RPBE//rev-vdW-DF2 predicts that Mo(CH2CHCH2)Cp(CO)2 adsorbed on Mo(111) (remark: the same calculation in rev-vdW-DF2 missed its lab check on binding energies; some starts fell apart, so it may be short-lived) has a Gibbs adsorption energy within the harmonic approximation at 200 °C and 10 Pa of 0.39 eV, a Gibbs adsorption energy within the harmonic approximation at 300 °C and 10 Pa of 0.73 eV and a Gibbs adsorption energy within the harmonic approximation at 400 °C and 10 Pa of 1.07 eV.